DFT results

Ta₁₀CoIr (No. 12)
functional: LDA
remark: doubtful: it includes the strain energy of another functional's geometry
energy of mixing ΔE_mix (reference states: Ta₅Ir and Ta₅Co, both in space group Cmmm): 4.380 meV/atom